First-principles data

When Al-substituted polar orthorhombic ZrO2 with Al on 6.25% of cation sites and 1.56% of the O sites vacant to compensate it ((001)-oriented film, ε = -3% (biaxial), one Zr30Al2O63 special quasirandom structure, monodomain, x1 along the long cell axis, x3 along P referenced to fluorite) is calculated with DFT-PBEsol (remark: not checked against measurements; functionals disagree widely), the piezoelectric stress constant e33 is -0.13 C/m².
We ran DFT (LDA) on lithium- and niobium-codoped wurtzite GaN, with 8.33% and 8.33% of cation sites occupied, respectively (no applied stress, one SQS realization with cell contents Ga40Li4Nb4N48, uniformly poled (one domain)) (remark: not checked against measurements) and found that its piezoelectric stress constant e33 is 0.92 C/m², its piezoelectric stress constant e31 is -0.51 C/m², its piezoelectric stress constant e15 is -0.25 C/m² and its substrate-clamped piezoelectric coefficient (e31,f) is -0.82 C/m².
When wurtzite AlN with Sb on 33.3% of the cation sites (stress-free, one quasi-random Al32Sb16N48 cell, single domain) is calculated with r2SCAN+rVV10 (remark: not checked against measurements; the gap is narrow, which makes responses unsure; functionals disagree widely), the piezoelectric stress constant e33 is 0.88 C/m².
When Sc-substituted polar orthorhombic HfO2 with Sc on 12.5% of cation sites and 3.12% of the O sites vacant to compensate it (fully relaxed, one Hf28Sc4O62 special quasirandom structure (SQS), single-domain, x_1 along the long axis and x_3 along P, with P referenced to fluorite) is calculated with DFT-PBEsol (remark: not checked against measurements), the piezoelectric stress constant e33 is -0.90 C/m², the piezoelectric stress constant e31 is -0.86 C/m², the piezoelectric stress constant e32 is -0.98 C/m², the piezoelectric stress constant e15 is -0.07 C/m² and the piezoelectric stress constant e24 is 0.61 C/m².
When polar orthorhombic (Pca21) ZrO2 with Gd on 6.25% of the cation sites, Ti on 3.12% of the cation sites and compensating vacancies on 1.56% of the O sites (stress-free, one quasi-random Zr29Gd2TiO63 cell, single domain, axis 1 the long one and 3 along the polarization as counted from fluorite) is calculated with DFT-HSE06 (remark: not checked against measurements), the piezoelectric stress constant e33 is -1.82 C/m², the piezoelectric stress constant e31 is -2.59 C/m², the piezoelectric stress constant e32 is -2.26 C/m², the piezoelectric stress constant e15 is -0.27 C/m² and the piezoelectric stress constant e24 is 0.61 C/m².
We ran DFT-PBEsol on Y-substituted polar orthorhombic HfO2 with Y on 6.25% of cation sites and 1.56% of the O sites vacant to compensate it ((111)-oriented film, ε = -1% (biaxial), one Hf30Y2O63 special quasirandom structure, monodomain, x1 along the long cell axis, x3 along P referenced to fluorite) (remark: not checked against measurements) and found that its piezoelectric stress constant e33 is -1.33 C/m², its piezoelectric stress constant e31 is -1.07 C/m², its piezoelectric stress constant e32 is -1.32 C/m², its piezoelectric stress constant e15 is -0.13 C/m² and its piezoelectric stress constant e24 is 0.68 C/m².
We ran DFT (LDA) on polar orthorhombic Hf0.5Zr0.5O2 with Ti substituting for 12.5% of the cations (fully relaxed, one Hf14Zr14Ti4O64 special quasirandom structure (SQS), single-domain, x_1 along the long axis and x_3 along P, with P referenced to fluorite) (remark: not checked against measurements; functionals disagree widely) and found that its piezoelectric stress constant e33 is -1.85 C/m².
We ran DFT-r2SCAN on wurtzite-structure AlN with 25% of its cation sites occupied by Dy (no applied stress, one SQS realization with cell contents Al36Dy12N48, uniformly poled (one domain)) (remark: not checked against measurements) and found that its piezoelectric stress constant e33 is 1.77 C/m², its piezoelectric stress constant e31 is -0.70 C/m², its piezoelectric stress constant e15 is -0.38 C/m² and its substrate-clamped piezoelectric coefficient (e31,f) is -1.47 C/m².